SevenNet-l3i5 (machine-learned potential) run on Cu2InGaSe4 in I-42m, +2.25% uniaxial strain along [001] finished: strain-induced change in total energy = 1.404 meV atom⁻¹, uniaxial stress σ (positive in tension) = 0.869 GPa
PET-OMat-S (machine-learned potential) run on ordered Cd0.5Zn0.5S0.5Se0.5 in R3m, -1% biaxial strain in the (0001) plane finished: strain-induced change in total energy = 1.427 meV atom⁻¹, average in-plane stress (tensile positive) = -0.942 GPa
CHGNet 0.3.0 (machine-learned potential) run on CuCo in P-6m2, -1% uniaxial strain along [11-20] finished: strain-induced change in total energy = 0.431 meV atom⁻¹, uniaxial stress σ (positive in tension) = -1.252 GPa
PET-OMAD-S+D3(BJ) (machine-learned potential) run on Si2GeO6 in C222, -2% biaxial strain in the (001) plane finished: strain-induced change in total energy = 3.834 meV atom⁻¹, average in-plane stress (tensile positive) = -2.119 GPa
GFN1-xTB (tight binding) run on SnMo3S5Se3 in P3m1, -3% uniaxial strain along [11-20], other dimensions held (remark: doubtful: it relaxed to a cell whose proportions differ from the given one's by over 8%) finished: strain-induced change in total energy = 8.365 meV atom⁻¹, uniaxial stress σ (positive in tension) = -5.130 GPa
CHGNet 0.3.0 (machine-learned potential) run on manganese telluride (MnTe) in P63/mmc, -1.5% biaxial strain in the (0001) plane finished: strain-induced change in total energy = 2.178 meV atom⁻¹, average in-plane stress (tensile positive) = -0.905 GPa
MACE-MPA-0 (machine-learned potential) run on AlGaO3 in Cm, +1.5% biaxial strain in the (100) plane, other dimensions held finished: strain-induced change in total energy = 5.501 meV atom⁻¹, average in-plane stress (tensile positive) = 5.558 GPa
SevenNet-l3i5+D3(BJ) (machine-learned potential) run on ordered Ga0.75Al0.25P0.25As0.75 in Cm, +0.8% biaxial strain in the (010) plane finished: strain-induced change in total energy = 1.134 meV atom⁻¹, average in-plane stress (tensile positive) = 1.026 GPa
EAM (force field) run on MgAg in R-3m, -4.5% biaxial strain in the (0001) plane (remark: doubtful: it relaxed to a cell whose proportions differ from the given one's by over 8%) finished: strain-induced change in total energy = 40.42 meV atom⁻¹, average in-plane stress (tensile positive) = -8.546 GPa
PBE run on ordered Ga0.5ScAl0.5BN3 in Cm, +1% uniaxial strain along [100] finished: strain-induced change in total energy = 0.552 meV atom⁻¹, uniaxial stress σ (positive in tension) = 1.831 GPa
PBEsol run on Ni3Pb2S2 in R-3m, -2% biaxial strain in the (0001) plane finished: strain-induced change in total energy = 5.296 meV atom⁻¹, average in-plane stress (tensile positive) = -2.333 GPa
PBE run on cadmium telluride (CdTe), +2.4% biaxial strain in the (001) plane finished: strain-induced change in total energy = 4.361 meV atom⁻¹, average in-plane stress (tensile positive) = 0.847 GPa
MACE-MPA-0 (machine-learned potential) run on rhombohedral barium titanate in R3m, -1% uniaxial strain along [0001] finished: strain-induced change in total energy = 0.902 meV atom⁻¹, uniaxial stress σ (positive in tension) = -2.183 GPa
PW91 run on SnSi3 in P3m1, -0.8% biaxial strain in the (0001) plane finished: strain-induced change in total energy = 1.429 meV atom⁻¹, average in-plane stress (tensile positive) = -1.249 GPa
PET-OMat-S (machine-learned potential) run on Y2Sc3AlN6 in P3m1, +1.5% biaxial strain in the (0001) plane, other dimensions held finished: strain-induced change in total energy = 7.608 meV atom⁻¹, average in-plane stress (tensile positive) = 6.522 GPa
PBEsol run on Pr2CuO4 in I4/mmm, -3% uniaxial strain along [100] (remark: doubtful: the reference from which the result counts may be unsound) finished: strain-induced change in total energy = 5.731 meV atom⁻¹
PET-OMat-S+D3(BJ) (machine-learned potential) run on chromium(II) iodide (CrI2) in P21, +3% biaxial strain in the (010) plane finished: strain-induced change in total energy = 9.708 meV atom⁻¹, average in-plane stress (tensile positive) = 1.567 GPa
SevenNet-l3i5 (machine-learned potential) run on Al6PAs3Sb2 in P3m1, +1.6% biaxial strain in the (10-10) plane, other dimensions held finished: strain-induced change in total energy = 5.271 meV atom⁻¹, average in-plane stress (tensile positive) = 2.031 GPa
PBEsol run on Ga4Na9 in Cmcm, -3% biaxial strain in the (001) plane (remark: doubtful) finished: strain-induced change in total energy = 7.218 meV atom⁻¹
SevenNet-0 (machine-learned potential) run on RuZrBa2O6 in Fm-3m, -2% biaxial strain in the (001) plane finished: strain-induced change in total energy = 10.56 meV atom⁻¹, average in-plane stress (tensile positive) = -6.170 GPa
MACE-MPA-0+D3(BJ) (machine-learned potential) run on ordered Ga0.25Al0.75As in Pm, +1.5% shear strain between [001] and [100] finished: strain-induced change in total energy = 0.435 meV atom⁻¹, shear stress σs = 0.406 GPa
PBEsol run on CdHgAsBr in R3m, -2.4% uniaxial strain along [0001] finished: strain-induced change in total energy = 2.383 meV atom⁻¹, uniaxial stress σ (positive in tension) = -1.014 GPa
PET-OMat-S (machine-learned potential) run on WHfO5 in Pm, +1% biaxial strain in the (100) plane finished: strain-induced change in total energy = 2.044 meV atom⁻¹, average in-plane stress (tensile positive) = 2.298 GPa
PBE run on Ge7Si in P3m1, +1% biaxial strain in the (0001) plane finished: strain-induced change in total energy = 2.112 meV atom⁻¹, average in-plane stress (tensile positive) = 1.391 GPa
PET-OMat-S (machine-learned potential) run on ordered InTe0.25Se0.5S0.25 in Fmm2, -4.5% biaxial strain in the (001) plane finished: strain-induced change in total energy = 20.50 meV atom⁻¹, average in-plane stress (tensile positive) = -2.546 GPa
rigid-ion Morse (force field) run on Zr2GeSiO8 in I-4, +2% biaxial strain in the (100) plane, other dimensions held finished: strain-induced change in total energy = 13.70 meV atom⁻¹, average in-plane stress (tensile positive) = 9.994 GPa
PET-OMAD-S (machine-learned potential) run on Ga2BAl3N6 in P31m, -2% biaxial strain in the (0001) plane finished: strain-induced change in total energy = 12.76 meV atom⁻¹, average in-plane stress (tensile positive) = -10.75 GPa
MACE-MPA-0 (machine-learned potential) run on ordered Mg0.5Zn0.5O in R-3m, +2% uniaxial strain along [0001], other dimensions held finished: strain-induced change in total energy = 3.676 meV atom⁻¹, uniaxial stress σ (positive in tension) = 5.854 GPa
r2SCAN run on BaSrHf2O6 in P4/mmm, +4.5% shear strain between [001] and [110] finished: strain-induced change in total energy = 8.424 meV atom⁻¹, shear stress σs = 4.245 GPa
PET-OMat-S+D3(BJ) (machine-learned potential) run on cubic potassium niobate, +1.5% shear strain between [001] and [110] finished: strain-induced change in total energy = 0.827 meV atom⁻¹, shear stress σs = 1.335 GPa
PBE run on ScAlO3 in C2/m, -3% uniaxial strain along [010] finished: strain-induced change in total energy = 9.594 meV atom⁻¹, uniaxial stress σ (positive in tension) = -9.654 GPa
SevenNet-l3i5 (machine-learned potential) run on ordered YSc0.5In0.5N2 in R3m, -1.2% biaxial strain in the (0001) plane finished: strain-induced change in total energy = 4.497 meV atom⁻¹, average in-plane stress (tensile positive) = -4.478 GPa